{"formula": "an O vacancy near the interface of SiO2 on the polar faces of 4H-SiC", "case": "2.6 Å into the amorphous SiO2 from interface 2, the C face, (000-1), of 4H-SiC against SiO2, total charge 0, reaction: Si-Si + H2O → Si-OH + H-Si", "xc": "r2SCAN+rVV10", "remark": "one path at one site in one model; the top is that of the reactants' approach, before the bond breaks; the bond breaks after this top; not checked against measurements", "energy of the transition state relative to the neutral site alone and H2O in the gas [eV]": 0.57}